First-principles data

| compound | case | theory | remark | result |
|---|---|---|---|---|
| gaseous IrOF4 | name: tetrafluorooxoiridium | binary-encounter-Bethe (BEB) theory on G0W0 levels//ωB97X-D3(BJ) | not checked against measurements | total electron-impact ionization cross section at 12 eV 0.00164 Å²; total electron-impact ionization cross section at 15 eV 0.213 Å²; total electron-impact ionization cross section at 20 eV 1.68 Å²; total electron-impact ionization cross section at 30 eV 5.00 Å²; total electron-impact ionization cross section at 50 eV 8.57 Å²; total electron-impact ionization cross section at 70 eV 10.1 Å² |
| gaseous YCl3(PMe3) | name: trichloro(trimethylphosphine)yttrium | binary-encounter-Bethe (BEB) theory on G0W0 levels//ωB97X-D3(BJ) | not checked against measurements | total electron-impact ionization cross section at 12 eV 0.876 Å²; total electron-impact ionization cross section at 15 eV 4.71 Å²; total electron-impact ionization cross section at 20 eV 11.4 Å²; total electron-impact ionization cross section at 30 eV 20.3 Å²; total electron-impact ionization cross section at 50 eV 27.0 Å²; total electron-impact ionization cross section at 70 eV 27.9 Å² |
| gaseous InClBr2 | name: dibromochloroindium | binary-encounter-Bethe (BEB) theory on G0W0 levels//ωB97X-D3(BJ) | not checked against measurements | total electron-impact ionization cross section at 12 eV 0.395 Å²; total electron-impact ionization cross section at 15 eV 2.91 Å²; total electron-impact ionization cross section at 20 eV 6.81 Å²; total electron-impact ionization cross section at 30 eV 11.4 Å²; total electron-impact ionization cross section at 50 eV 14.9 Å²; total electron-impact ionization cross section at 70 eV 15.3 Å² |
| gaseous SnOBr2 | name: dibromooxotin | binary-encounter-Bethe (BEB) theory on G0W0 levels//ωB97X-D3(BJ) | not checked against measurements | total electron-impact ionization cross section at 12 eV 0.400 Å²; total electron-impact ionization cross section at 15 eV 2.51 Å²; total electron-impact ionization cross section at 20 eV 5.91 Å²; total electron-impact ionization cross section at 30 eV 10.1 Å²; total electron-impact ionization cross section at 50 eV 13.1 Å²; total electron-impact ionization cross section at 70 eV 13.4 Å² |
| gaseous AlCl3(C2H4) | name: trichloro(ethylene)aluminium | binary-encounter-Bethe (BEB) theory on Hartree-Fock orbitals with an ωB97M-V threshold | not checked against measurements | total electron-impact ionization cross section at 12 eV 0.102 Å² |
| gaseous VO(OiPr)2 | name: diisopropoxooxovanadium | binary-encounter-Bethe (BEB) theory on Hartree-Fock orbitals with an ωB97M-V threshold | not checked against measurements | total electron-impact ionization cross section at 12 eV 0.279 Å² |
| gaseous SiOCl(OH) | name: chloro(hydroxo)oxosilicon | binary-encounter-Bethe (BEB) theory on G0W0 levels//ωB97X-D3(BJ) | not checked against measurements | total electron-impact ionization cross section at 12 eV 0.0621 Å²; total electron-impact ionization cross section at 15 eV 0.782 Å²; total electron-impact ionization cross section at 20 eV 2.74 Å²; total electron-impact ionization cross section at 30 eV 5.69 Å²; total electron-impact ionization cross section at 50 eV 8.39 Å²; total electron-impact ionization cross section at 70 eV 9.14 Å² |
| gaseous IrF | name: iridium monofluoride | binary-encounter-Bethe (BEB) theory on Hartree-Fock orbitals with an ωB97M-V threshold | not checked against measurements; its ionization threshold is unsure | total electron-impact ionization cross section at 12 eV 0.437 Å²; total electron-impact ionization cross section at 15 eV 1.31 Å²; total electron-impact ionization cross section at 20 eV 2.80 Å²; total electron-impact ionization cross section at 30 eV 4.85 Å²; total electron-impact ionization cross section at 50 eV 6.52 Å² |
| gaseous IO2 | name: iodine dioxide | binary-encounter-Bethe (BEB) theory on G0W0 levels//ωB97X-D3(BJ) | not checked against measurements | total electron-impact ionization cross section at 12 eV 0.181 Å²; total electron-impact ionization cross section at 15 eV 0.926 Å²; total electron-impact ionization cross section at 20 eV 2.61 Å²; total electron-impact ionization cross section at 30 eV 4.96 Å²; total electron-impact ionization cross section at 50 eV 7.08 Å²; total electron-impact ionization cross section at 70 eV 7.66 Å² |
| gaseous RhFCl | name: chlorofluororhodium | binary-encounter-Bethe (BEB) theory on G0W0 levels//ωB97X-D3(BJ) | not checked against measurements | total electron-impact ionization cross section at 12 eV 0.174 Å²; total electron-impact ionization cross section at 15 eV 1.26 Å²; total electron-impact ionization cross section at 20 eV 3.44 Å²; total electron-impact ionization cross section at 30 eV 6.44 Å²; total electron-impact ionization cross section at 50 eV 9.04 Å²; total electron-impact ionization cross section at 70 eV 9.79 Å² |
| gaseous ZnFBr | name: bromofluorozinc | binary-encounter-Bethe (BEB) theory on G0W0 levels//ωB97X-D3(BJ) | not checked against measurements | total electron-impact ionization cross section at 12 eV 0.135 Å²; total electron-impact ionization cross section at 15 eV 1.02 Å²; total electron-impact ionization cross section at 20 eV 2.70 Å²; total electron-impact ionization cross section at 30 eV 5.11 Å²; total electron-impact ionization cross section at 50 eV 7.21 Å²; total electron-impact ionization cross section at 70 eV 7.80 Å² |
| gaseous MePO3H2 | name: methylphosphonic acid | binary-encounter-Bethe (BEB) theory on G0W0 levels//ωB97X-D3(BJ) | not checked against measurements | total electron-impact ionization cross section at 12 eV 0.0915 Å²; total electron-impact ionization cross section at 15 eV 0.754 Å²; total electron-impact ionization cross section at 20 eV 2.90 Å²; total electron-impact ionization cross section at 30 eV 6.46 Å²; total electron-impact ionization cross section at 50 eV 9.89 Å²; total electron-impact ionization cross section at 70 eV 11.0 Å² |